Within r2SCAN meta-GGA, CuAg in P4/mmm ([110] axis strained uniaxially by -2.25%) is found to have a unit cell dimension a of 2.756 Å, a length of lattice vector c of 3.788 Å, a crystallographic density Dx of 9.896 g cm⁻³, a mean nearest-neighbour (NN) spacing of 2.695 Å, a minimum first-shell distance around Ag of 2.695 Å and a distance from Ag to its farthest first-shell neighbor of 2.756 Å. Experimentally, unstrained CuAg (amorphous) has a density of 9.75 g/cm³ (metallic glass).
Within GW (G₀W₀@r2SCAN), In4CdSe7 in C2/c is found to have a theoretical energy band gap of 1.03 eV.
Within GGA-PBEsol, V2GaS4 in Fd-3m (remark: not the ground state; without LO-TO splitting) is found to have a top zone-centre optical mode of 360 cm-1.
NbW in Amm2 (+1.6% uniaxial strain along [001]) was studied in r2SCAN meta-GGA, where its distance from Nb to its farthest first-shell neighbor equals 3.307 Å and its average lateral strain equals -0.599 %.
Within vdW-DF-cx, TiNbN2 in P4/mmm is found to have a near-Fermi-level density of states (DOS, window half-width ≈ 0.2 eV) of 0.477 states/eV per atom and an average Fermi velocity of 7.675 10⁵ m/s.
CH3Cl in Cmc2_1 (at p = 6 GPa) was studied in r2SCAN+D3(BJ), where its average volume per atom equals 8.8 Å^3/atom.
Within MACE-MPA-0 (machine-learned potential), GaAlS2 in I4/mcm is found to have a ΔEf of -0.73 eV/atom.
V5Se4 in I4/m (using the Ta5Se4 cell parameters) was studied in r2SCAN meta-GGA (remark: doubtful: this method may have relaxed the cell to another structure than the given one), where its near-Fermi-level density of states (DOS, window half-width ≈ 0.2 eV) equals 0.841 states/eV per atom.